First-principles data

- gaseous SeMe(OSiMe3), name: methyl(trimethylsiloxo)selenium: ωB97X-D3(BJ) central atom–ligand distance d(Se–C) 1.924 Å, d(Se–O) 1.793 Å, bond angle ∠(C–Se–O) 97 degrees